First-principles data

Cd3Mg3S3Te2Se (P31m, no. 157) by HSE06@PBE -> theoretical band gap 1.79 eV
ordered Hf0.5Zr0.5Se2 (C2/m, no. 12), free-standing 2D crystal, number of layers: 2 by PBE+D3(BJ) -> theoretical band gap 0.31 eV